Simulation summary

Ca3Mg2Ga4 in C2/m, neutral hydrogen interstitial, vs. pure elements, 27 atoms/cell; DFT-r2SCAN; defect formation enthalpy ΔHf: -0.31 eV
CrAl in Fd-3m, neutral Cr-on-Al antisite, 32-atom cell, Cr-rich; SevenNet-0 (machine-learned potential); defect formation enthalpy ΔHf: -0.20 eV
Sr2AlNbO6 in I4/m, neutral O interstitial, 40-atom cell, from the pure elements; SevenNet-l3i5 (machine-learned potential); defect formation enthalpy ΔHf: 1.71 eV
KNaHg2Br6 in R-3, neutral missing mercury atom, vs. pure elements, 40 atoms/cell; SevenNet-0 (machine-learned potential); defect formation enthalpy ΔHf: 1.48 eV
Y6NiIn2 in P-62m, neutral Y interstitial, 27-atom cell, from the pure elements; r2SCAN+SOC (remark: doubtful: it includes the strain energy of another functional's geometry); defect formation enthalpy ΔHf: 1.95 eV
SrRu2GeAs in I4mm, neutral strontium self-interstitial, vs. pure elements, 25 atoms/cell; DFT-HSE06 (remark: doubtful: it includes the strain energy of another functional's geometry); defect formation enthalpy ΔHf: 4.49 eV
RuPdGaAl in Pmmm, neutral missing palladium atom, vs. pure elements, 32 atoms/cell; DFT-PBEsol; defect formation enthalpy ΔHf: 1.48 eV
Sc2BiO in P4/nmm, neutral oxygen self-interstitial, vs. pure elements, 32 atoms/cell; MACE-MPA-0 (machine-learned potential); defect formation enthalpy ΔHf: -2.91 eV